Computed values

Compound & Case & Method & Remark & Entropy change on sublimation at 298 K and 1 bar [J/(mol K)] \\
\hline
solid C8H18S2Te (SMILES CC(C)(C)S[Te]SC(C)(C)C) & molecular crystal, space group C2/c, Z = 2 in the primitive cell & rev-vdW-DF2 & this method missed its lab check on differences between like compounds; probably too high, as the crystal has no thermal expansion or disorder & 223 \\
solid Cr(C7H5F3)(CO)3 (C7H5F3 has SMILES FC(F)(F)c1ccccc1) & molecular crystal, space group P21/c, Z = 4 in the primitive cell & rev-vdW-DF2 & this method missed its lab check on differences between like compounds; probably too high, as the crystal has no thermal expansion or disorder; a free molecule wasn't fully relaxed; a very soft mode may overstate the entropy and pressure & 225 \\
bulk crystalline Pb(C$_4$H$_{10}$NS)$_2$, C$_4$H$_{10}$NS written in SMILES as CN(C)CC[S-] & P212121 molecular crystal, primitive cell of 4 formula units & rev-vdW-DF2 & this method missed its lab check on differences between like compounds; probably too high, as the crystal has no thermal expansion or disorder & 220 \\
solid Sr(C9H10BN6)2 (C9H10BN6 has SMILES c1cnn([BH-](n2cccn2)n2cccn2)c1) & molecular crystal, space group P21/c, Z = 4 in the primitive cell & rev-vdW-DF2 & this method missed its lab check on differences between like compounds; probably too high, as the crystal has no thermal expansion or disorder & 272 \\
V(C$_5$H$_5$)$_2$F crystal & molecular crystal, space group P2/c, Z = 4 in the primitive cell & rev-vdW-DF2 & this method missed its lab check on differences between like compounds; probably too high, as the crystal has no thermal expansion or disorder & 204 \\
solid Pt(C8H8F6NO2)2 (C8H8F6NO2 has SMILES COCCN=C(C=C([O-])C(F)(F)F)C(F)(F)F) & ordered model of a disordered molecular solid, space group P-1, 2 formula units in the primitive cell, assumed isostructural with the palladium analog & rev-vdW-DF2 & this method missed its lab check on differences between like compounds; probably too high, as the crystal has no thermal expansion or disorder & 280 \\
solid Cr(C10H10)(CO)3 (C10H10 has SMILES CC1=Cc2ccccc2C1) & P212121 molecular crystal, primitive cell of 4 formula units & rev-vdW-DF2 & this method missed its lab check on differences between like compounds; probably too high, as the crystal has no thermal expansion or disorder & 225 \\
solid W(C$_5$H4CMe3)2Cl$_2$ & molecular crystal, space group P21, hypothetical packing copied from the Mo analogue & rev-vdW-DF2 & this method missed its lab check on differences between like compounds; probably too high, as the crystal has no thermal expansion or disorder & 220 \\